Q: What does r²SCAN with HSE06 band edges give for Cl at the O position in KAuI<sub>4</sub>O<sub>12</sub> (space group #5) (4c site (0.12, 0.82, 0.4))?
A: The no. of unpaired electrons for defect charge +1 is 0.00, the no. of unpaired electrons for defect charge 0 is 1 and the no. of unpaired electrons for defect charge -1 is 0.00.

Task: estimate the r²SCAN+rVV10 result for the (001) surface of BaSm2S4 (space group Pnma) (ending in S over S and Ba, from the bulk band edges) (remark: 4f levels left out).
Answer: VBM depth below vacuum 6.0 eV